Computed values

With r2SCAN meta-GGA, we obtain for tetragonal AlNaCs2Br5F in I4mm, tetragonal (remark: doubtful: the cell and its end members may not have kept one structure) an energy of mixing from Cs2NaAlF6 and Cs2NaAlBr6 in the Fm-3m structure of 10.96 meV/atom.
With HSE06 hybrid DFT, we obtain for Cs2NaAlBrF5 in I4mm (remark: doubtful: it includes the strain energy of another functional's geometry) an energy of mixing from Cs2NaAlF6 and Cs2NaAlBr6 in the Fm-3m structure of 62.17 meV/atom.